Ba4Se3 (R-3m) was studied in PBEsol, where its elastic tensor component C33 equals 43.83 GPa, its elastic tensor component C44 equals 7.36 GPa, its polycrystalline Poisson's ratio ν (Hill average) equals 0.326, its polycrystalline longitudinal sound velocity equals 2.952 km/s, its S-wave velocity of the polycrystalline material equals 1.500 km/s and its Debye temperature derived from elastic moduli equals 146.4 K.
Within HSE06, trigonal AlB2N2P (P3m1) is found to have a volume per atom of 9 Å³/atom.
ScIn3S6 (R-3) (-1% biaxial strain in the (10-10) plane) was studied in PBEsol (remark: doubtful), where its directionally averaged hole effective mass (harmonic mean) equals 0.835 m_0.
orthorhombic MnAu5 (Pmmn) (spins alternating (010) planes) was studied in r2SCAN-L (remark: doubtful: it includes the strain energy of another functional's geometry), where its energy relative to the FM-initialized state equals 7.80 meV per Mn atom.
Sc3Hf2TaIr6 (Cmmm) was studied in HSE06, where its formation energy per atom equals -1.0 eV per atom.
tetragonal SrNiMnGe2 (I-4m2) (on the lattice of SrPdMnGe2) was studied in PBEsol, where its total magnetic moment per atom equals 0.6 μB per atom.
Within PBEsol, trigonal TlMgSbBr6 (P-31c) (remark: doubtful) is found to have an effective mass of electrons of 0.67 m_0.
wurtzite-derived Mg2PN3 (+1.5% uniaxial strain along [001], other dimensions held) was studied in HSE06, where its E_onset (α = 10 μm⁻¹) equals 6.387 eV, its optical reflectivity at a wavelength of 589 nm equals 10.26 %, its index of refraction at 589 nm equals 1.942, its extinction coefficient κ (λ = 589 nm) equals 0.000, its index of refraction at 193 nm equals 2.532 and its extinction coefficient κ (λ = 193 nm) equals 0.162.
rhombohedral HfWCSi (R3m) (at 20 GPa) was studied in rSCAN, where its mean magnitude of the group velocity on the Fermi surface equals 3.697 10⁵ m/s.
MgGe2 (R-3m) was studied in PET-OMat-S (machine-learned potential), where its VRH shear modulus G equals 27.81 GPa, its Young's modulus E in the Hill approximation equals 69.83 GPa, its elastic tensor component C11 equals 89.29 GPa, its elastic tensor component C12 equals 21.17 GPa, its elastic tensor component C13 equals 31.83 GPa and its elastic tensor component C33 equals 80.48 GPa.
Within PBEsol, β-Y2NCl3 is found to have a theoretical energy band gap of 2.0 eV.
tetragonal AlMn (P4/mmm) (+1.2% biaxial strain in the (001) plane) was studied in PBEsol (remark: not the ground state), where its total magnetic moment per atom equals 0.0 μB per atom.
Within r²SCAN, tetragonal HfMn2Cu3 (P4/mmm) is found to have a total magnetic moment per atom of 0.1 μB per atom.
tetragonal MgAu5Sn (P4/mmm) was studied in LAK, where its D(E) averaged from about 0.2 eV below to about 0.2 eV above E_F equals 0.349 states/eV per atom.
monoclinic Si2GeC3 (Cm) was studied in GFN1-xTB (tight binding), where its directionally averaged hole effective mass (harmonic mean) equals 1.044 m_0.
cubic PdTaF6 (Fm-3m) (at 6 GPa) was studied in SOGGA (remark: doubtful: the average over energy may be far from the value at the Fermi level itself, and can even change the other way), where its D(E) averaged from about 0.2 eV below to about 0.2 eV above E_F equals 0.845 states/eV per atom.